Simulation summary

GFN1-xTB (tight binding) gives a sheet of C (+1.5% biaxial strain in its plane) an E(ε) − E(0) of 16.93 meV atom⁻¹ and a mean normal membrane stress (tension positive) of 6.673 N/m.
PBE+D3(BJ) predicts that trigonal ordered GaAs0.5Sb0.5 [P3m1] (+3% (0001) biaxial strain, out-of-plane dimension fixed) has an E(ε) − E(0) of 18.55 meV atom⁻¹ and an average in-plane normal stress (+ tensile, − compressive) of 3.699 GPa.
non-SCC DFTB (tight binding) predicts that high quartz (SiO2) (under uniaxial strain of +4.5% in the [1-100] direction, other dimensions fixed) has an E(ε) − E(0) of 17.02 meV atom⁻¹ and a stress along the uniaxial loading direction (positive for tension) of 9.312 GPa.
PBEsol predicts that zinc-blende BP [F-43m] (-3% biaxial strain in the (111) plane) has an E(ε) − E(0) of 31.79 meV atom⁻¹ and an average in-plane normal stress (+ tensile, − compressive) of -15.40 GPa.